Simulation summary

When tetragonal Be₂SnGeP₄ (I4̄, tetragonal) (T = 600 K) is calculated with r²SCAN, the lattice contribution to the thermal conductivity is 18 W/(m·K), the phonon thermal conductivity of the isotopically pure crystal is 19 W/(m·K), the lattice thermal conductivity κ_L for 100 nm grains is 7.2 W/(m·K), the lattice contribution to the thermal diffusivity is 8.5 mm²/s, the isochoric heat capacity Cv is 2.09 MJ/(m³ K) and the specific-heat-weighted anharmonic phonon linewidth in percent of frequency is 0.77.

We ran r²SCAN on SmOCl (P4/nmm) (at 600 K) and found that its lattice contribution to the thermal conductivity is 2.9 W/(m·K), its phonon thermal conductivity of the isotopically pure crystal is 2.9 W/(m·K), its lattice thermal conductivity κ_L for 100 nm grains is 2.6 W/(m·K), its lattice contribution to the thermal diffusivity is 1.3 mm²/s, its isochoric heat capacity Cv is 2.23 MJ/(m³ K) and its specific-heat-weighted anharmonic phonon linewidth in percent of frequency is 4.8.

When tetragonal BaSr₄Fe₅O₁₅ (P4/mmm, tetragonal) (T = 300 K) is calculated with r2SCAN+U (remark: metallic, and in good metals electrons carry most of the heat; the lattice part leaves out scattering by electrons, so may be too high), the lattice contribution to the thermal conductivity is 5.2 W/(m·K), the phonon thermal conductivity of the isotopically pure crystal is 5.2 W/(m·K), the lattice thermal conductivity κ_L for 100 nm grains is 4.4 W/(m·K), the lattice contribution to the thermal diffusivity is 1.7 mm²/s, the isochoric heat capacity Cv is 3.02 MJ/(m³ K) and the specific-heat-weighted anharmonic phonon linewidth in percent of frequency is 4.5.

We ran r²SCAN on cubic V₈C₇ (P4₃32, cubic) (T = 300 K) (remark: metallic, and in good metals electrons carry most of the heat; the lattice part leaves out scattering by electrons, so may be too high) and found that its lattice contribution to the thermal conductivity is 30 W/(m·K), its phonon thermal conductivity of the isotopically pure crystal is 30 W/(m·K), its lattice thermal conductivity κ_L for 100 nm grains is 13 W/(m·K), its lattice contribution to the thermal diffusivity is 10 mm²/s, its isochoric heat capacity Cv is 2.95 MJ/(m³ K) and its specific-heat-weighted anharmonic phonon linewidth in percent of frequency is 0.38.

We ran r2SCAN+rVV10 on orthorhombic Rb₂AgNbS₄ (Fddd, orthorhombic) (T = 300 K) and found that its κ_lat (a axis) is 0.65 W/(m·K), its κ_L,b is 0.35 W/(m·K) and its lattice part of the thermal conductivity along c is 0.36 W/(m·K).

When monoclinic Ag₃In₂(PO₄)₃ (C2/c, monoclinic) (T = 300 K) is calculated with r²SCAN, the lattice contribution to the thermal conductivity is 0.87 W/(m·K), the phonon thermal conductivity of the isotopically pure crystal is 0.87 W/(m·K), the lattice thermal conductivity κ_L for 100 nm grains is 0.84 W/(m·K), the lattice contribution to the thermal diffusivity is 0.36 mm²/s, the isochoric heat capacity Cv is 2.38 MJ/(m³ K) and the specific-heat-weighted anharmonic phonon linewidth in percent of frequency is 6.0.

We ran r²SCAN on hexagonal monosodium phosphoramidate (P6₃, hexagonal) (T = 300 K) and found that its κ_lat (a axis) is 2.9 W/(m·K), its κ_L,b is 2.9 W/(m·K) and its lattice part of the thermal conductivity along c is 2.8 W/(m·K).

We ran r²SCAN on tetragonal Be₂GeSiP₄ (I4̄, tetragonal) (T = 600 K) and found that its lattice contribution to the thermal conductivity is 33 W/(m·K), its phonon thermal conductivity of the isotopically pure crystal is 35 W/(m·K), its lattice thermal conductivity κ_L for 100 nm grains is 12 W/(m·K), its lattice contribution to the thermal diffusivity is 15 mm²/s, its isochoric heat capacity Cv is 2.26 MJ/(m³ K) and its specific-heat-weighted anharmonic phonon linewidth in percent of frequency is 0.70.

When monoclinic CaCuGe₂O₆ (P2₁/c, monoclinic) (T = 600 K) is calculated with r²SCAN, the lattice contribution to the thermal conductivity is 2.0 W/(m·K), the phonon thermal conductivity of the isotopically pure crystal is 2.0 W/(m·K), the lattice thermal conductivity κ_L for 100 nm grains is 1.9 W/(m·K), the lattice contribution to the thermal diffusivity is 0.62 mm²/s, the isochoric heat capacity Cv is 3.23 MJ/(m³ K) and the specific-heat-weighted anharmonic phonon linewidth in percent of frequency is 5.0.

When Cs2V4O9 (P42/m) (at 600 K) is calculated with r2SCAN+U, the lattice contribution to the thermal conductivity is 0.99 W/(m·K), the phonon thermal conductivity of the isotopically pure crystal is 1.0 W/(m·K), the lattice thermal conductivity κ_L for 100 nm grains is 0.94 W/(m·K), the lattice contribution to the thermal diffusivity is 0.44 mm²/s, the isochoric heat capacity Cv is 2.26 MJ/(m³ K) and the specific-heat-weighted anharmonic phonon linewidth in percent of frequency is 7.1.

When tetragonal MgHgZn₂Se₄ (I4̄2m, tetragonal) (T = 300 K) is calculated with r2SCAN+rVV10, the lattice contribution to the thermal conductivity is 2.4 W/(m·K), the phonon thermal conductivity of the isotopically pure crystal is 2.5 W/(m·K), the lattice thermal conductivity κ_L for 100 nm grains is 1.6 W/(m·K), the lattice contribution to the thermal diffusivity is 1.5 mm²/s, the isochoric heat capacity Cv is 1.58 MJ/(m³ K) and the specific-heat-weighted anharmonic phonon linewidth in percent of frequency is 2.3.

We ran r2SCAN+rVV10 on Mg2Cd3TeS4 (I-4m2) (at 300 K) and found that its lattice contribution to the thermal conductivity is 3.7 W/(m·K), its phonon thermal conductivity of the isotopically pure crystal is 3.8 W/(m·K), its lattice thermal conductivity κ_L for 100 nm grains is 2.5 W/(m·K), its lattice contribution to the thermal diffusivity is 2.5 mm²/s, its isochoric heat capacity Cv is 1.48 MJ/(m³ K) and its specific-heat-weighted anharmonic phonon linewidth in percent of frequency is 2.0.